Computed values

compound  symmetry  system  functional  remark  result
Co  Fm-3m  Ti-O pair (Ti on Co's site and interstitial O), 108-site supercell, 1.89 Å apart, sharing 4 host neighbours, O beside 5 Co  PBEsol on rescaled r²SCAN geometries  not checked against measurements  binding energy (positive for attraction) 0.738 eV
α-cristobalite SiO2(101) with 4.9 single silanols per nm²  -  surface O atom (bonded to Si, and to Cu of the adsorbate; 0.4 Å below the adsorbate-free surface's top heavy atom) beside the adsorbed product of the step O-H* + Cu(dmap)2 → O-Cu(dmap)* + Hdmap (dmap = 1-dimethylamino-2-propoxo), coverage 0.61 per nm²  HSE06 ΔSCF on r²SCAN+rVV10 geometries  its lab check passed, but had no case like this; the product may have lower forms  O 1s core-level binding energy (CLBE, from the surface's pre-adsorption vacuum level, aligned to one measured peak) 536.24 eV; oxygen 1s core-electron binding energy shift (ΔCEBE) from the same level in the substrate -1.71 eV